Computed values

With HSE06 hybrid DFT, we obtain for P on Si's site next to a vacancy of C in 4H-SiC (space group P63mc) (4H polytype, charge 0, spin 1/2, on the quasi-cubic site of C and the quasi-cubic site of Si, about Cs symmetry, nucleus: C with 4 Si at 1.88 to 1.91 Å, 4.76 Å from the atom with the most spin, mean of 2 alike) a principal ¹³C hyperfine coupling constant of smallest magnitude of 30.4 MHz, an intermediate-magnitude principal value of the ¹³C hyperfine tensor of 30.6 MHz, a ¹³C hyperfine tensor eigenvalue with the largest absolute value of 42.9 MHz and a core-polarization contribution to the ¹³C isotropic hyperfine coupling constant of -3.80 MHz.